We ran HSE06 on Cd5STe3Se (Pm) (remark: doubtful: it includes the strain energy of another functional's geometry) and found that its energy of mixing from Cd5STe4 and Cd5SSe4 in the Cm structure is 7.744 meV/atom.